With HSE, we obtain for InAl<sub>3</sub>As<sub>2</sub>P<sub>2</sub> [P3m1, No. 156] ([11-20] axis strained uniaxially by -1%) a calculated direct gap E<sub>g</sub>,dir of 2.404 eV, a hole conductivity effective mass (directional harmonic mean) of 0.343 m_0, a ΔE vs. the undeformed cell of 0.829 meV/atom and an applied uniaxial stress (σ > 0 for tension) of -1.165 GPa.